{"compound": "Li3NaO4Si", "space_group": "No. 77", "method": "r²SCAN", "calculated E_g^dir [eV]": 5.17}
{"compound": "AuLi3S2", "space_group": "No. 72", "method": "HSE", "calculated E_g^dir [eV]": 2.80, "theoretical density [g/cm^3]": 4.56, "decomposition energy (negative if stable) [meV/atom]": -6}
{"compound": "CuNaTe2Zn", "space_group": "No. 156", "method": "r²SCAN+rVV10", "calculated E_g^dir [eV]": 0.58}
{"compound": "Li3S4Sb", "space_group": "No. 31", "method": "HSE", "calculated E_g^dir [eV]": 3.42}
{"compound": "B2BeO6Th", "space_group": "No. 15", "method": "HSE", "calculated E_g^dir [eV]": 7.21}
{"compound": "F3Sb", "space_group": "No. 173", "method": "HSE", "calculated E_g^dir [eV]": 6.33}
{"compound": "scheelite-type SrMoO4", "space_group": "I41/a", "method": "HSE", "calculated E_g^dir [eV]": 5.25}
{"compound": "Ca2Se5SnSr2", "space_group": "No. 5", "method": "HSE", "calculated E_g^dir [eV]": 2.37}
{"compound": "Al2P4Zn", "space_group": "No. 33", "method": "r²SCAN", "calculated E_g^dir [eV]": 2.02}
{"compound": "BiOF", "space_group": "Pbcm", "lab value": "BiOF (P4/nmm): band gap 3.6 eV (approximate value)", "method": "HSE", "calculated E_g^dir [eV]": 4.41}
{"compound": "Li3CoN2", "space_group": "Immm", "method": "r²SCAN", "calculated E_g^dir [eV]": 0.58}
{"compound": "AgF2H", "space_group": "No. 123", "method": "HSE", "calculated E_g^dir [eV]": 3.66}
{"compound": "Br2Cl4Cs2Se", "space_group": "No. 139", "method": "HSE", "calculated E_g^dir [eV]": 3.12}
{"compound": "MgGeI4", "space_group": "P21/m", "method": "HSE", "calculated E_g^dir [eV]": 3.24}
{"compound": "Br2S3", "space_group": "No. 13", "method": "HSE", "calculated E_g^dir [eV]": 2.20}
{"compound": "AsCuMg", "space_group": "No. 129", "method": "HSE", "calculated E_g^dir [eV]": 0.41}